Calculations on RuCp2 adsorbed on a free monolayer of h-BN (coverage 0.74 per nm², intact) with r2SCAN+rVV10 (remark: not checked against measurements) yield an adsorption energy, negative when adsorption is favourable of -0.45 eV.

Calculations on an isolated pair of neutral Ru and I atoms (lowest electronic state found, positive if the I end is positive) with scalar-relativistic r2SCAN yield a μ(R = 0.35 Å) of -3.35 D, a μ(R = 0.4 Å) of -3.40 D, a μ(R = 0.45 Å) of -3.78 D, a μ(R = 0.5 Å) of -4.15 D, a μ(R = 0.6 Å) of 0.47 D and a μ(R = 0.7 Å) of 0.63 D.

With PBEsol on r2SCAN+rVV10 geometries, we obtain for Ti-site-substituted BaTiO3 in the perovskite structure (4 Zr per 8 f.u.) (one quasi-random cell, stress-free, space group Cc, pseudocubic axes a ≤ b ≤ c) (remark: not checked against measurements) a mean Born dynamical charge of zirconium in the a direction of 6.44 e, a site-averaged b-axis Born effective charge of zirconium of 6.38 e, a site-averaged BEC of Zr along c of 6.38 e, a mean Born dynamical charge of oxygen in the a direction of -2.97 e, a site-averaged b-axis Born effective charge of oxygen of -2.94 e and a site-averaged BEC of O along c of -2.94 e.

With LDA, we obtain for the Ruddlesden-Popper phase Ca3Zr2O7 (stress-free, space group Cmc21, the ideal Ruddlesden-Popper cell's axes a ≤ b, single domain at 0 K and fixed strain) (remark: not checked against measurements) an ε_a(0) of 24.5, an ε_b(0) of 24.5 and a static relative permittivity along the c axis of 21.5.